Simulation summary

HISS+SOC predicts that the (10-10) surface of KRhSe2 (space group P-3m1) (6.6 Å film) has an IP of 5.1 eV. HISS gives a (010)-oriented Mg2GeSiO6 surface (space group No. 14) (7.6 Å thick film) an IP of 8.1 eV. MS1 predicts that the (11-20) surface of PbSnSSe (space group R3m) (10.5 Å film) (remark: doubtful: the cells may differ in a second way, such as a distortion that only some of them made, so their differences needn't come from the stated change) has an IP of 4.5 eV. PBEsol gives a (100)-oriented GaAl4As2Sb3 surface (space group No. 119) (4.2 Å thick film) an IP of 5.0 eV. r²SCAN+SOC gives a (001)-oriented Pb7Se6Te surface (space group No. 12) (9.6 Å thick film) an IP of 4.6 eV. r²SCAN+rVV10 gives a nanosheet of CdI2-type CoBr2 (thickness of 2 layers) an IP of 6.6 eV. LDA gives a (101)-oriented Ca3W2N6 surface (space group No. 139) (7.6 Å thick film) an IP of 4.3 eV. LDA gives a nanosheet of HfZrS2Se2 (space group No. 11) (thickness of 4 layers) an IP of 6.0 eV. HSE12 gives a (110)-oriented Zn2PAt surface (space group No. 122) (4.2 Å thick film) an IP of 6.4 eV. HSE06 predicts that a (001)-oriented perovskite BiRhO3 surface (5.3 Å thick film) has an IP of 5.0 eV. LDA gives a (010)-oriented Ga6P2As3Sb surface (space group No. 8) (17.9 Å thick film) an IP of 4.9 eV. r²SCAN+rVV10 predicts that a (110)-oriented In3Se2S2 surface (space group No. 12) (14.8 Å thick film) has an IP of 5.5 eV. HSE06 predicts that a (001)-oriented T-YNbO4 surface (8.2 Å thick film) has an IP of 8.3 eV. r²SCAN+rVV10 gives a (110)-oriented CsLiSeO4 surface (space group No. 216) (11.5 Å thick film) an IP of 6.6 eV. r2SCAN gives the neutral Te vacancy (V_Te) (site 2 of 2) in a sheet of SiTe2 (24-atom simulation cell) an IP of 5.4 eV. WC predicts that a (110)-oriented Al4CO4 surface (space group No. 36) (9.6 Å thick film) has an IP of 4.2 eV.